Simulation summary

* TaAs (I41md), free-standing 1.17 nm thick (001) film, 8 atomic layers, unlike faces with the top one Ta-terminated, with 8.4 N atoms/nm² adsorbed in an ordered layer on the top face, 300 K, current along the more conductive in-plane <100> axis: PBEsol on rescaled r2SCAN geometries (remark: not checked against measurements; for the clean film: a lower magnetic state may have been missed) G_bal/G_bal,clean along the same crystal direction 0.876
* Co (P63/mmc), free-standing 0.79 nm thick (0001) film, 4 atomic layers, with 9.6 H atoms/nm² adsorbed in an ordered layer on the top face, 300 K, current along [1-100]: RPBE on rescaled PBEsol geometries (remark: not checked against measurements; for the clean film: a lower magnetic state may have been missed) G_bal/G_bal,clean along the same crystal direction 1.02